Computed values

OH-terminated α-cristobalite SiO2(101) with 4.9 single Si-OH groups per nm², band of the C-C stretch of CH bonded to two C and Ru (mixed with the bend of CH bonded to two C and Ru; the higher in wavenumber of 2 such; one mode per cell) at the reacting site after the step O-H* + Ru(EtCp)(dmpd) → O-Ru(EtCp)* + Hdmpd (dmpd = 2,4-dimethylpentadienyl), A_cell = 1.6 nm²; rev-vdW-DF2 (remark: the product may have lower forms); mean length of the stretching bonds: 1.443 Å
clean Si(100)-p(2×2) with buckled dimers, band of the symmetric C-H stretch of CH3 bonded to Si (3 modes per cell) at the reacting site after the step SiMe3(NMe2) → SiMe3* + NMe2*, A_cell = 1.2 nm²; r2SCAN+rVV10 (remark: the product may have lower forms); mean length of the stretching bonds: 1.095 Å; Cartesian force constant between the bond's two atoms (along the bond): 29.8 eV/Å²
bare Cu(111), band of the antisymmetric C-H stretch of CH3 bonded to C (mixed with the antisymmetric C-H stretch of CH2 bonded to C and S; the lower in wavenumber of 2 such; one mode per cell) at the reacting site after the step EtSH → SEt* + H* (EtSH dissociates at a bond to H), 0.9 nm² cell; r2SCAN+rVV10 (remark: the product may have lower forms); mean length of the stretching bonds: 1.094 Å; Cartesian force constant between the bond's two atoms (along the bond): 29.4 eV/Å²; share of the named motion in the band: 62 %
β-Si3N4(0001) with surface densities of 6.0 nm⁻² for NH2 and 6.0 nm⁻² for NH, band of the symmetric N-H stretch of weakly hydrogen-bonded NH2 bonded to Si (9 modes per cell), A_cell = 1.5 nm²; GGA-PBEsol; mean length of the stretching bonds: 1.023 Å
AlN(10-10) with NH2 and H coadsorbed one per site on all first-layer Al and N atoms respectively, band of the symmetric N-C stretch of CH3 bonded to N (mixed with the rock of CH3 bonded to N; 3 modes per cell) at the reacting site after the step N-H* + Hf(NMe2)4 → N-Hf(NMe2)3* + HNMe2, A_cell = 0.9 nm²; r2SCAN+rVV10 (remark: the product may have lower forms); mean length of the stretching bonds: 1.448 Å
Ge(100)-(2×1), with one H on each dimer atom, band of the antisymmetric Mo-O stretch of O bonded to Mo (one mode per cell) at the reacting site after the step Ge-H* + MoO2Cl2 → Ge-MoO2Cl* + HCl, 1.3 nm² cell; rev-vdW-DF2 (remark: the product may have lower forms); mean length of the stretching bonds: 1.703 Å
surface-hydroxylated α-Al2O3(0001) with bridge-bonded OH at an areal density of 15.3 nm⁻², band of the O-H stretch of OH bonded to two Al (one mode per cell) at the reacting site after the step O-H* + SiH3(NSi2H6) → O-SiH3* + disilazane, A_cell = 1.4 nm²; rev-vdW-DF2 (remark: the product may have lower forms); mean length of the stretching bonds: 0.971 Å
amorphous Si2N2O slab bearing 1.7 NH2, 3.4 OH and 3.4 NH per square nanometer of surface, band of the symmetric N-H stretch of NH2 bonded to Si (2 modes per cell), A_cell = 1.2 nm²; GGA-PBEsol (remark: one small patch, and a learned potential made the glass); mean length of the stretching bonds: 1.022 Å
hydroxylated (-111)-oriented monoclinic HfO2 surface with 2.3 × 10¹⁴ terminal and 2.3 × 10¹⁴ bridging OH per cm², band of the Hf-O stretch of OH bonded to two Hf (mixed with the skeletal bend at Hf bonded to three Cl and three O; one mode per cell) at the reacting site before the step O-H* + O-HfCl3* → (O)2HfCl2* + HCl (earlier: HfCl4 binds at O-H and loses Cl as HCl), A_cell = 1.3 nm²; r2SCAN+rVV10; mean length of the stretching bonds: 2.146 Å; Cartesian force constant between the bond's two atoms (along the bond): 6.4 eV/Å²
hydroxylated β-Ga2O3(010), with 5.8 terminal OH and 5.8 bridging OH per nm², band of the O-H stretch of hydrogen-bonded OH bonded to Ga (2 modes per cell), 1.4 nm² cell; GGA-PBEsol; mean length of the stretching bonds: 0.997 Å